{"compound": "GeO₂", "space_group": "P3̄1m, No. 162", "method": "DFT (r2SCAN)", "formation enthalpy [eV per atom]": -1.69, "lab value": "GeO2 (phase not stated): formation enthalpy -538 kJ/mol, or -1.86 eV/atom (298 K)"}